First-principles data

1. SiCl4 [I-43m]: PBE0-1/3 calculated bandgap 8.7 eV
2. Ac₂AlInTe₄ [#6]: DD-RSH-CAM calculated bandgap 1.6 eV
3. Ca₃La₂ [#166], at p = 6 GPa: hybrid DFT (HSE06) calculated bandgap 0.0 eV
4. Al₆SbAsTe₄ [#12]: DFT (r2SCAN) calculated bandgap 0.0 eV
5. Li₂ClI [#122], under biaxial strain of +3% in the (001) plane, other dimensions fixed: PBE0 calculated bandgap 6.0 eV
6. Pb₂OFI [#67]: hybrid DFT (HSE06) calculated bandgap 3.2 eV
7. KGaGe [#194]: HSE12s calculated bandgap 0.6 eV
8. Cs₃TlF₄ [#160], (0001) in-plane biaxial strain of +1%: evGW0@r2SCAN calculated bandgap 7.0 eV
9. Sr2Mo4Si3GeC2 [I4mm]: vdW-DF-cx calculated bandgap 0.0 eV
10. Ti₂Nb₂SeS [#74], sheared by +1.12% between the [010] and [001] axes: rVV10 calculated bandgap 0.0 eV
11. HfSn₃Zr₄N₂ [#69]: HISS calculated bandgap 0.0 eV
12. monoclinic BaBiO3 [C2/m], +2% biaxial strain in the (001) plane: DFT-LDA (remark: doubtful: the gap is so narrow that the bands may be crossed or inverted) calculated bandgap 0.1 eV
13. Al₂B₆N₅P₃ [#156], (0001) in-plane biaxial strain of -4.5%: rSCAN calculated bandgap 0.0 eV
14. NaGaSe₂O₈ [#12], cell parameters taken from AgGaSe₂O₈: HLE16 calculated bandgap 3.2 eV
15. GeBr₂ [#164]: SCAN0 calculated bandgap 3.7 eV
16. AgPtSb [#216]: rSCAN calculated bandgap 0.0 eV